Within PBE0-D3(BJ)//ωB97X-D3(BJ), the gas-phase ion-pair formation e⁻ + AsF2Br → AsFBr⁺ + F⁻ + e⁻ (remark: not checked against measurements) is found to have a thermochemical threshold at 0 K of 10.05 eV.